First-principles data

ZnGaInO4 (#10), zinc-on-indium antisite (Zn_In), Ga and Zn ordered in rows, charge 0, spin 1/2, on the In site with 6 O at a mean 2.19 Å, about C2h symmetry, nucleus: Zn with 6 O at 2.04 to 2.29 Å, part of the defect, 2.04 Å from the atom with the most spin by r2SCAN on HSE06 geometries (remark: the isotropic part lacks core polarization) → a_iso(⁶⁷Zn) -57.5 MHz, axial component (A∥ − A_iso)/2 of the ⁶⁷Zn hyperfine tensor -13.1 MHz